| Formula | Symmetry | System | Method | Calculated lowest direct bandgap [eV] |
|---|---|---|---|---|
| SrCa2PbTeSe3 | Pm | - | r2SCAN+rVV10 | 2.568 |
| Tl2SnZn2Te4 | C2/m | on the lattice of Cs2SnZn2Te4 | HISS | 1.509 |
| Ca4AsSeSCl | I-4m2, No. 119 | uniaxial strain ∥ [100]: -1% | B3LYP | 2.645 |
| TiHf2GeO8 | C222, No. 21 | - | SCAN+rVV10 | 3.488 |
| Zn2Mg2S3Se | P3m1, No. 156 | - | ωB97X | 7.340 |
| CaThBr6 | C2/m | - | DD-RSH-CAM | 6.322 |
| Ga7P5As2 | R3m | on the lattice of Al7P5As2 | HSE06 | 1.936 |
| RbS3Br | R3m, No. 160 | - | PBEsol+D3(BJ) | 1.666 |